Simulation summary

WGe₂SiO₈ (#71), neutral point defect V_O (next to 2 Ge and 1 W), 24-atom supercell by DFT (PBEsol) => density of states within about 0.4 eV of the Fermi level 0.243 states/eV per atom